Computed values

Q: What does LAK on r2SCAN geometries give for an In atom (neighbours O at 2.06, 2.10, 2.11, 2.12 and 2.24 Å; nearest metal In at 3.19 Å; 2.28 Å from the defect) at an O vacancy (charge +1; the missing O was bonded to 4 In; nearest metals In at 2.2 Å, In at 2.2 Å, In at 2.3 Å, In at 2.3 Å and Ga at 3.8 Å) in amorphous In-Ga-Zn oxide (In:Ga:Zn = 3:1:1) (remark: a learned potential made the glass; it may ionize in a larger cell; this form is never the stable one in HSE06)?
A: The atomic s spin population ρs in the PAW sphere is 0.002 electrons, the p contribution to the atom's net spin in its projector augmented-wave (PAW) sphere is 0.000 electrons and the on-site d spin population (PAW sphere) is 0.002 electrons.

Task: estimate the HSE06 on r2SCAN geometries result for an H atom (neighbours Zn at 1.71 Å (which has 3 O), In at 1.91 Å (4 O); nearest O at 2.50 and 2.57 Å) at an O vacancy holding one H (charge 0; as H on metal; the missing O was bonded to 3 In and 1 Zn; nearest metals In at 2.1 Å, Zn at 2.3 Å, In at 2.5 Å, In at 2.8 Å and Ga at 3.0 Å) in a-InGaZnO4 (remark: a learned potential made the glass; this form is never the stable one in HSE06).
Answer: atomic s spin population ρs in the PAW sphere 0.001 electrons

Task: estimate the LAK on r2SCAN geometries result for a Zn atom (neighbours O at 1.89, 1.91 and 1.93 Å; nearest metal Ga at 2.97 Å; 2.3 Å from the defect) at an O vacancy (charge +1; the missing O was bonded to 1 Ga and 2 Zn; nearest metals Ga at 1.9 Å, Zn at 2.3 Å, Zn at 2.5 Å, Ga at 3.3 Å and Ga at 3.5 Å) in amorphous Ga-Zn oxide (Ga:Zn = 5:1) (remark: a learned potential made the glass; this form is never the stable one in HSE06).
Answer: atomic s spin population ρs in the PAW sphere 0.004 electrons, p contribution to the atom's net spin in its projector augmented-wave (PAW) sphere 0.010 electrons and on-site d spin population (PAW sphere) 0.009 electrons

Task: estimate the DFT-r2SCAN result for an O atom (neighbours In at 2.13 Å (which has 5 O), In at 2.22 Å (5 O), In at 2.29 Å (5 O), In at 2.32 Å (5 O); 2.49 Å from the defect) at an O vacancy (charge +1; the missing O was bonded to 2 In and 1 Ga; nearest metals In at 1.9 Å, In at 2.0 Å, Ga at 2.8 Å, In at 3.2 Å and In at 4.0 Å) in amorphous oxide with a metal composition of In:Ga:Zn = 4:1:1 (remark: a learned potential made the glass; it may ionize in a larger cell; this form is never the stable one in HSE06).
Answer: atomic s spin population ρs in the PAW sphere 0.007 electrons and p contribution to the atom's net spin in its projector augmented-wave (PAW) sphere 0.034 electrons